Computed values

O vacancy near the HfO2/SiO2/Si0.75Ge0.25(001) interface (Si0.75Ge0.25 strained to Si), 2.2 Å into the amorphous SiO2 from interface 1, the upper (001) face of Si0.75Ge0.25 against SiO2, at a site bonded to 2 Si by TASK (remark: one site in one model; shallow levels aren't counted) -> defect charge q stable over the whole Si0.75Ge0.25 bandgap 0.00 e
O vacancy near the interface of SiO2 on a Si0.75Ge0.25(001) layer strained to the Si lattice, a-SiO2 side, 4.5 Å from interface 2, site with 2 Si nearest neighbors by r2SCAN (remark: one site in one model; shallow levels aren't counted) -> defect charge q stable over the whole Si0.75Ge0.25 bandgap 0.00 e